## UNI [P4/nmm, No. 129]
DFT (PBEsol) results
net magnetic moment μ: 0.7 μB/atom

## TaSn3S8 [P-3m1, No. 164], V_S (q = 0) center (site 1 of 4), 36-atom supercell, elemental reference states
DFT-LDA results
remark: doubtful: it includes the strain energy of another functional's geometry
formation energy: 2.9 eV

## YAu2Al4Si [P4/nmm, No. 129], Al_Au (q = 0) center (8-fold site), 32-atom supercell, elemental reference states
HSE06 hybrid DFT results
remark: doubtful: it includes the strain energy of another functional's geometry
formation energy: 2.5 eV

## Pd2P [Cmc2_1, No. 36], Te_P center (9-fold site), Te doping level: 12.5%
r2SCAN meta-GGA results
DOS within ~0.4 eV of E_F: 0.363 states/eV per atom

## La2Ru2Ga2C, (100) film, about 13 Å thick (on the ordered crystal's own axes), with Al for the outermost Ga
DFT (PBEsol) results
DOS within ~0.2 eV of E_F: 0.641 states/eV per atom

## Ta2Co [I4/mcm], Mo substituting for Co, 1 in 8
r2SCAN meta-GGA results
ΔE_sub: 2.0 eV

## TaMnTe2 [P2_1/c, No. 14], ultrathin sheet, 1L
HSE06+D3(BJ) results
DOS within ~0.2 eV of E_F: 0.327 states/eV per atom
DOS spin polarization near E_F: -25.39 %
largest atomic spin magnetic moment: 3.480 Bohr magnetons

## TaSn2S4Se2 [P-3m1], Al substituting for Sn, 1 in 8
r2SCAN+rVV10 results
ΔE_sub: -1.1 eV

## (100)-oriented Hg3Zn2Te5 surface [I-4m2, No. 119], 4.5 Å thick film
HSE06 hybrid DFT results
calculated bandgap: 2.2 eV

## TaNiAl2, (110) film, about 8 Å thick (on the ordered crystal's own axes), with Ge for the outermost Al
r2SCAN meta-GGA results
calculated bandgap: 0.0 eV

## Hf2Ti3Ge4 [P21/c], (010) surface, 3.4 Å film
PET-OMAD-S (machine-learned potential) results
surface formation energy: 2.2 J/m²

## Mg4Cd8Hg4AsTe15 [P1, No. 1]
r2SCAN meta-GGA results
a: 9.194 Å
b: 9.199 Å
cell length c: 14.56 Å